First-principles data

[LDA] α-hafnium metal: average DOS within approximately ±0.2 eV of the Fermi level = 0.842 states/eV per atom, average vF = 3.390 10⁵ m/s
[vdW-DF] Zr2PdSi2 (Immm) (remark: doubtful: the average over energy may be far from the value at the Fermi level itself, and can even change the other way): average DOS within approximately ±0.2 eV of the Fermi level = 0.681 states/eV per atom
[SevenNet-l3i5+D3(BJ) (machine-learned potential)] Bi2Na2O2SSe (P4mm): G_VRH = 26.74 GPa, E_Hill = 71.64 GPa, elastic stiffness constant C11 = 122.7 GPa, elastic stiffness constant C12 = 63.42 GPa, elastic stiffness constant C13 = 49.07 GPa, elastic stiffness constant C33 = 106.1 GPa
[r2SCAN] CsRb2ReO4 (P-42c) (remark: doubtful): harmonic average of the effective mass of holes over crystal directions = 4.197 mₑ
[PET-OMat-S (machine-learned potential)] HgMg2SeTe3Zn (Pm): energy difference ΔE with respect to the Pmm2 ordered configuration = -19.72 meV atom⁻¹
[HISS] AsNi5Pb (P4/mmm): computed band-gap energy = 0.00 eV
[HSE06] GeO12Si3Zn4 (P-1), at 10 GPa: computed lowest direct bandgap = 5.761 eV
[LDA] L12 FePd3 (Pm-3m), spins alternating (111) planes (remark: doubtful: it includes the strain energy of another functional's geometry): energy relative to the ferromagnetically initialized state = 146.8 meV per Fe atom
[PET-MAD-S 1.6 (machine-learned potential)] C14H18Br2At2N2 (P-1), at 4.5 GPa: mean atomic volume = 9.9 Å3/atom
[PBEsol] HTT La2NiO4 (remark: not the ground state): net magnetic moment μ = 0.06 Bohr magnetons per atom
[HSE06] CGaMo2 (P-6m2), +2.25% shear strain between [1-100] and [11-20]: computed band-gap energy = 0.00 eV [experiment: unstrained CGaMo2 (MAX phase, P63/mmc): band gap = 0 eV (a metal, no gap)]
[DD-RSH-CAM] wolframite InTaO4 (P2/c), -2% biaxial strain in the (010) plane: computed band-gap energy = 6.41 eV
[PBEsol0] Pb5Se4Te (R3m): computed band-gap energy = 1.74 eV
[PBEsol] Al4Co5Ge (P4/mmm): average DOS within approximately ±0.2 eV of the Fermi level = 0.488 states/eV per atom, spin polarisation in the vicinity of the Fermi level = 32.59 %, G_VRH = 96.87 GPa, E_Hill = 248.8 GPa, elastic stiffness constant C11 = 285.7 GPa, elastic stiffness constant C12 = 143.3 GPa
[HSE06] PtGa (Pm-3m), on the lattice of PtAl: computed band-gap energy = 0.00 eV [experiment: unstrained PtGa (B20, P213): band gap = 0 eV (a metal, no gap)]
[PBEsol] Ca2GeSiSr2 (Imma), +3% biaxial strain in the (001) plane: mean atomic volume = 31.5 Å3/atom
[TASK] Bi4P2Se3 (P-3m1): harmonic average of the effective mass of holes over crystal directions = 0.287 mₑ
[PBEsol] CuRhTi (Cmcm): mean atomic volume = 13.5 Å3/atom
[PBEsol] Cd4Pb4S3Se2Te3 (Pm) (remark: doubtful): CBM effective mass = 0.40 mₑ
[SevenNet-0 (machine-learned potential)] GdAuOS (Cmme): compression modulus = 84 GPa
[PBEsol] tin monocarbide (P-4m2): average DOS within approximately ±0.2 eV of the Fermi level = 0.350 states/eV per atom
[rMS-RPBEl] C5H5NO3S (P2_1/c): CBM effective mass = 2.46 mₑ
[MACE-MPA-0 (machine-learned potential)] Fe3GaN (Cmcm): formation energy = -0.13 eV atom⁻¹
[rVV10] Sc2SeTe2 (R-3m), +0.8% biaxial strain in the (0001) plane: strain energy = 0.998 meV atom⁻¹, mean in-plane stress (negative in compression) = 0.713 GPa